Simulation summary

- Mn5Co6Si in Immm: the study of a magnetic slab (r²SCAN) theoretical bandgap Eg of the non-metallic spin channel at the surface 0.00 eV